{"formula": "aqueous reaction with reactants SiF2(CH2SiH3)2 and H2O and products SiH3(CH3) and SiF2(OH)(CH2SiH3)", "case": "undissociated solutes at 1 mol L⁻¹ in pure water, no explicit solvent molecules", "xc": "PBE0-D3(BJ)/SMD//B3LYP-D4", "remark": "checked against only a few measurements", "Gibbs free energy change for the reaction at 25 °C [kJ/mol]": -87.2}
{"formula": "the reaction CH3C(CH3)(O)NC(CH3)N* → CH3C(CH3)O* + CH3C(N)N* on Cu(111)", "xc": "harmonic transition-state theory on r2SCAN+rVV10//rev-vdW-DF2", "remark": "the same calculation in rev-vdW-DF2 missed its lab check on barriers", "200 °C forward rate constant, log10(k/s⁻¹)": 4.0, "300 °C forward rate constant, log10(k/s⁻¹)": 5.7, "400 °C forward rate constant, log10(k/s⁻¹)": 6.9, "log10 kb (s⁻¹ per site, unit coverages) at 300 °C": 10.9}
{"formula": "amorphous Al2O3 with 7.2 OH per nm²", "case": "Mo(CO)6 adsorbed on a full inhibitor layer of 1-octanethiol (bound by OctSH + OH* → C8H17S* + H2O; 4.5 per nm²), less one molecule per cell,, 1.11 nm² cell, gas at 10 Pa", "xc": "transition-state theory on rev-vdW-DF2//r2SCAN+rVV10", "remark": "not checked against measurements; one patch of a glass that a learned potential made; the slab has a lower form; with estimated vibrations", "log10 of the equilibrium fractional coverage of the molecular (non-dissociated) precursor state at 250 °C, ignoring its reactions": -9.6}
{"formula": "gaseous EtCp⁺", "case": "triplet, cation of: ethylcyclopentadienyl radical", "xc": "PBE0-D3(BJ)//ωB97X-D3(BJ)", "remark": "the singlet is spin-contaminated, so the true gap may differ much; a ground state's spin is unsure", "electronic energy of the singlet state with respect to the triplet state [eV]": 0.05}
{"formula": "hydrogen adatom on the (10-11) surface of ruthenium", "xc": "rev-vdW-DF2", "remark": "this method missed its lab check", "formation energy with H2(g) as the reference state [eV]": -0.67}
{"formula": "wurtzite gallium nitride", "sg": "P6_3mc, #186", "case": "Ta interstitial, under the most favourable growth conditions for the dopant, Δμ_Ta = -1.4 eV relative to the elemental phase", "xc": "r2SCAN with HSE06 band edges", "remark": "a lower state may be missing; not checked against measurements", "E_f(q = +1, EF = E_VBM) [eV]": 7.77}
{"formula": "the gas-phase dissociation GaHCl2⁻ → GaHCl⁻ + Cl", "xc": "ωB97M-V//ωB97X-D3(BJ)", "remark": "not checked against measurements", "D(0 K) [eV]": 3.61}
{"formula": "gas-phase dissociative electron attachment e⁻ + SiH3(NMe2) → SiH3⁻ + NMe2", "xc": "CCSD(T)//ωB97X-D3(BJ)", "remark": "not checked against measurements", "thermochemical threshold Eth(0 K) [eV]": 2.46}
{"formula": "gas-phase dissociation MoEtCl3⁻ → MoCl3 + C2H5⁻", "xc": "ωB97M-V//ωB97X-D3(BJ)", "remark": "not checked against measurements", "D(0 K) [eV]": 4.77}
{"formula": "amorphous oxide with a metal composition of In:Ga:Zn = 1:3:6", "case": "interstitial H (charge 0; as H on metal; nearest metals Zn at 1.8 Å, Zn at 1.8 Å, Ga at 2.4 Å, Ga at 2.7 Å and Zn at 3.0 Å)", "xc": "r2SCAN meta-GGA", "remark": "not checked against measurements; a learned potential made the glass; the structure isn't a minimum in HSE06; this form is never the stable one in HSE06", "second-moment width √M2 of the full In, Ga and H ESR hyperfine envelope [mT]": 15.0, "overall ESR hyperfine broadening from In, Ga and H nuclei (standard deviation σ, single dominant nucleus excluded) [mT]": 1.6, "spin participation ratio (as a fraction of a cell of about 150 atoms)": 0.049}
{"formula": "the reaction HCOOH* → COOH* + H* on Rh(211)", "xc": "rev-vdW-DF2", "remark": "this method missed its lab check", "activation barrier relative to the adsorbed reactant [eV]": 0.16, "ETS relative to the gas-phase reactant [eV]": -0.84}
{"formula": "tetragonal BaTiO3(001) thin film (space group P4mm) with platinum (001) top and bottom electrodes shorted together", "case": "25 cation planes thick, ending in TiO2, fcc Pt strained to fit the film, abrupt single-domain model, planes counted from the interface that the polarization points away from", "xc": "r2SCAN+rVV10", "remark": "not checked against measurements", "avg. cation Bader charge, cation plane no. 7 [e]": 2.29, "avg. cation Bader charge, cation plane no. 8 [e]": 1.56, "avg. cation Bader charge, cation plane no. 9 [e]": 2.29, "avg. cation Bader charge, cation plane no. 10 [e]": 1.56, "avg. cation Bader charge, cation plane no. 11 [e]": 2.29, "avg. cation Bader charge, cation plane no. 12 [e]": 1.56}
{"formula": "cubic boron arsenide", "case": "substitutional Cu impurity at the B site", "xc": "HSE06 hybrid DFT", "remark": "this method missed its lab check on levels", "ZPL energy for electron capture by the -1 charge state [eV]": 0.62, "reorganization energy for electron capture by the q = -1 defect [eV]": 0.18, "average phonon energy for electron capture in charge state -1 [meV]": 60, "lower bound to the Huang-Rhys S factor for electron capture at a centre in charge state -1": 3.0, "classical ΔEb for nonradiative electron capture at charge -1 [eV]": 0.28, "emission peak energy for radiative electron capture in charge state -1 [eV]": 0.44}
{"formula": "free-standing 1T-SnSe2 monolayer with Te at the Se site", "xc": "dielectric-dependent range-separated hybrid r2SCAN", "most stable charge state for EF at midgap [e]": 0.00, "highest accessible stable charge state q [e]": 2, "lowest stable charge state [e]": 0.00}
{"formula": "(La, F) co-doped rutile TiO2 with 1 La replacing Ti and 1 F replacing O in 16 formula units", "case": "energetically most favorable arrangement found, stress-free monoclinic cell (Cm)", "xc": "r2SCAN+rVV10", "remark": "not checked against measurements; the rutile cell is partly reconstructed; the rutile cell can't hold a distortion that may lower it", "⟨Ti–X⟩ bond length [Å]": 1.947, "smallest nearest-neighbor distance around Ti [Å]": 1.781, "effective coordination number of Ti": 5.6, "largest Ti displacement magnitude u_max from ideal positions [Å]": 0.26, "⟨La–X⟩ bond length [Å]": 2.304, "smallest nearest-neighbor distance around La [Å]": 2.242}
{"formula": "low-density amorphous structure of InGaZnO4 at 5.53 grams per cubic centimetre", "case": "Zn atom (neighbours O at 1.89, 1.97 and 2.02 Å; H at 1.65 Å; nearest metal Ga at 3.16 Å; 1.65 Å from the defect) at interstitial H (charge -1; as H on metal; nearest metals Zn at 1.7 Å, In at 1.9 Å, Ga at 3.1 Å, Ga at 3.4 Å and Zn at 3.4 Å)", "xc": "HSE06 ΔSCF on r2SCAN geometries", "remark": "not checked against measurements; a learned potential made the glass; usually not the lowest form at this charge; without the cell's charged background, about 0.2 eV higher per unit of positive charge", "zinc 2p core-level binding energy minus its mean value in the film without defects [eV]": -0.24}